Computed values

| Formula | Symmetry | System | Method | Remark | Result |
|---|---|---|---|---|---|
| hexagonal close-packed aluminum(11-20) surface | - | film thickness 8.5 Å | DFT (PBE) | doubtful | density of states N(E) averaged over approximately EF ± 0.2 eV 0.415 states/eV per atom |
| Zr2CSn MAX phase(11-20) surface | - | film thickness 8.4 Å | DFT (LDA) | - | density of states N(E) averaged over approximately EF ± 0.2 eV 0.502 states/eV per atom |
| NbTa2C3(100) surface | C2/m | film thickness 6.7 Å | PW91 | - | density of states N(E) averaged over approximately EF ± 0.2 eV 0.304 states/eV per atom |
| FeCo(001) surface | Imma | film thickness 4.0 Å | DFT (PBE) | - | density of states N(E) averaged over approximately EF ± 0.2 eV 0.743 states/eV per atom; spin polarization near the Fermi level -54.81 %; maximum spin magnetic moment on a single atom 2.832 Bohr magnetons |